Task: estimate the r²SCAN+U result for orthorhombic Ni3 O4 in Cmmm.
Answer: total magnetic moment per atom 0.00 μB/atom

Task: estimate the HSE06+D3 result for hexagonal As2 In2 Sr1 in P6_3/mmc.
Answer: total magnetic moment per atom 0.00 μB/atom

Task: estimate the DFT-r2SCAN result for BaCaAlTaO6 in F-43m.
Answer: total magnetic moment per atom 0.00 μB/atom

Q: What does r²SCAN+rVV10 give for monoclinic Bi3 Se6 Te1 in P2_1/m?
A: The total magnetic moment per atom is 0.00 μB/atom.

Task: estimate the DFT-r2SCAN result for orthorhombic Mg1 Nb2 O4 in Pbcn.
Answer: total magnetic moment per atom 0.00 μB/atom

Task: estimate the r²SCAN+rVV10 result for monoclinic In2 S3 Te1 Zn1 in P2/m.
Answer: total magnetic moment per atom 0.00 μB/atom

Task: estimate the r²SCAN+rVV10 result for triclinic P2 Rb12 Se17 Th6 in P1.
Answer: total magnetic moment per atom 0.00 μB/atom

Task: estimate the r²SCAN+rVV10 result for tetragonal As2 Be5 Se4 Si1 in P-4m2.
Answer: total magnetic moment per atom 0.00 μB/atom

Task: estimate the DFT-r2SCAN result for Ca2Al3Si5 in Pm.
Answer: total magnetic moment per atom 0.00 μB/atom

Q: What does r²SCAN+rVV10 give for tetragonal erbium chloride in I4/m (remark: 4f moments left out)?
A: The total magnetic moment per atom is 0.00 μB/atom.

Q: What does DFT-r2SCAN give for cubic ordered Mg0.25Cd0.75Se in P-43m?
A: The total magnetic moment per atom is 0.00 μB/atom.

Q: What does r²SCAN+rVV10 give for orthorhombic Al1 Cu1 Hg2 Te4 in Pmn2_1?
A: The total magnetic moment per atom is 0.00 μB/atom.